Simulation summary

boundary diffusion of Pd in fcc Rh along the Σ11 (113)[1-10] symmetric tilt boundary was studied in DFT-PBEsol (remark: the same calculation in r2SCAN missed its lab check), where its migration barrier of the pair of substitutional Pd and a vacancy on Rh sites (along [1-10]) equals 1.04 eV and its migration barrier of the pair of substitutional Pd and a vacancy on Rh sites (along [33-2]) equals 2.01 eV.
Pd diffusion along the coincidence interface of Rh(111) with O-terminated α-quartz SiO<sub>2</sub>(0001) (periodic interface cell with 13:4 surface cells, 13.9° between the lattices, SiO<sub>2</sub> strain -1.5% × -1.5%) was studied in DFT-PBEsol (remark: the same calculation in r2SCAN missed its lab check; an idealized interface), where its migration barrier of the pair of substitutional Pd and a vacancy on Rh sites (along [-101]) equals 2.26 eV, its migration barrier of the pair of substitutional Pd and a vacancy on Rh sites (along [1-21]) equals 2.26 eV, its migration barrier of the Pd interstitial or interstitialcy (along [-101]) equals 1.75 eV and its migration barrier of the Pd interstitial or interstitialcy (along [1-21]) equals 1.75 eV.